TiS2 in P63mc, with the lattice vectors of SnS2 | DFT (PBE) | m_e*: 0.38 m_0 [observed: TiS2 (C6, P-3m1): electron mass = 1.5 m_e (single crystal, 9e+20 carriers per cm³, 298 K, n-type, Ti-rich)]
AlLaO3 in I4/mcm, [110]–[001] shear strain: +4.5% | DFT (PBEsol) | m_e*: 0.67 m_0
ordered Ga1.5Al0.5O3 in Cm, +1.5% strain applied along the [001] axis | DFT (PBE) | m_e*: 0.27 m_0
orthorhombic FeS2, uniaxial ε_[001] = +1.6%, ε_⊥ = 0 | DFT (PBE) | m_e*: 1.49 m_0
Pb2SnTiO6 in P4mm, -1.2% uniaxial strain along [110] | DFT (PBE) | m_e*: 0.54 m_0
Zn2SnMgO4 in P-42m, -0.8% strain applied along the [001] axis | DFT (PBEsol) | m_e*: 0.41 m_0
10H-SiC in P3m1, +1% uniaxial strain along [0001] | DFT (PBEsol) | m_e*: 0.48 m_0 [observed: unstrained SiC (α, wurtzite, P63mc): electron mass = 0.6 m_e]
RbAuSe in Cmcm | r2SCAN meta-GGA | m_e*: 0.38 m_0
Al2GaIn5N8 in Cm | DFT (PBEsol) | m_e*: 0.09 m_0
HfSi3O8 in C2, +0.8% strain applied along the [001] axis | DFT (PBE) | m_e*: 0.62 m_0
PbSnO2, sheet, +2% uniaxial strain in its plane, at right angles to a shortest lattice vector | DFT-LDA (remark: doubtful: the k-points may have missed a band edge, or a crossing of bands) | m_e*: 0.62 m_0
ordered Ge2.5Si0.5N4 in Pm | PBE+D3(BJ) | m_e*: 0.27 m_0
HfGeO4 in I41/a, [100]–[001] shear strain: +2.25% | r2SCAN meta-GGA (remark: doubtful: the result may have an error that comes from the set-up or the analysis) | m_e*: 0.78 m_0
ZnSn3O4 in P4mm | vdW-DF-cx | m_e*: 0.43 m_0
SnGeSeTe in Pmn21, biaxially strained by +3% in the (010) plane | vdW-DF-C09 | m_e*: 0.30 m_0
Ga2YN3 in P-3m1 | DFT (PBE) | m_e*: 0.29 m_0
cubic ZrCaO3 in Pm-3m | DFT (PBE) | m_e*: 0.53 m_0
SrSc2SnO6 in R32 | r2SCAN meta-GGA | m_e*: 0.46 m_0
CsCl-type TlBr, with the lattice vectors of TlI | PW91 | m_e*: 0.23 m_0 [observed: unstrained TlBr (Pm-3m): electron mass = 0.52 m_e (polaron mass, cyclotron resonance)]
Li2CuTeS3I in Cm | PBE+D3 | m_e*: 0.38 m_0
Ga4InP3As2 in R3m, biaxially strained by +2% in the (10-10) plane | DFT (PBEsol) | m_e*: 0.04 m_0
Ti2N2O in Cmc21, -3% strain applied along the [001] axis | DFT (PBE) | m_e*: 0.98 m_0
ordered Ga0.75Al0.25N in Pm, biaxially strained by -1.5% in the (001) plane | DFT (PBE) | m_e*: 0.21 m_0
rutile TiO2 in P42/mnm, at 3 GPa | DFT-LDA (remark: doubtful) | m_e*: 0.77 m_0 [observed: TiO2 (anatase, I41/amd) at ambient pressure: electron mass = 1 m_e (single crystal)]